Calculated properties

RPBE on r²SCAN+rVV10 geometries gives a shorted capacitor of polar (Pca21) Hf0.5Zr0.5O2 (001) between W(110) electrodes (8 cation planes thick, ordered alloy, bcc W strained to fit the film, abrupt single-domain model, polarization counted from cubic fluorite, with Sr in place of all the outermost cations and 1 O removed for each outermost cation at its top interface, polarized away from the top interface) (remark: not checked against measurements) an internal electric field along the film normal (positive along the polarization) of 5.3 MV/cm. RPBE on r²SCAN+rVV10 geometries gives a ferroelectric Pca2_1 Hf0.5Zr0.5O2(001) film sandwiched between Mo(110) electrodes under short-circuit conditions (8 cation planes thick, ordered alloy, bcc Mo strained to the oxide's in-plane lattice, abrupt single-domain model, P relative to fluorite (cubic), top Mo electrode with its interface plane replaced by W, P away from the top interface) (remark: not checked against measurements) an internal electric field along the film normal (positive along the polarization) of 0.5 MV/cm.